Simulation summary

Crystal; System; Functional; Remark; Result
β-phase Si3N4 (0001) surface with areal densities of 6.0 NH2/nm² and 6.0 NH/nm²; "band of the N-H stretch of hydrogen-bonded NH bonded to two Si (the lower in wavenumber of 2 such; one mode per cell) at the reacting site after the step N-H* + SiH2I2 → N-SiH2I* + HI, 1.5 nm² cell"; DFT (PBEsol); "such values missed their lab check in r2SCAN+rVV10; the product may have lower forms"; harmonic wavenumber 2975 cm-1
Mg-doped wurtzite ZnO with Mg on 16.7% of cation sites; (0001) film at +2% biaxial strain, one quasi-random Zn40Mg8O48 cell; r2SCAN+rVV10; -; "density 5.199 g/cm³; effective polar phonon frequency (perpendicular to c) 409 cm-1; effective polar phonon frequency (along c) 368 cm-1"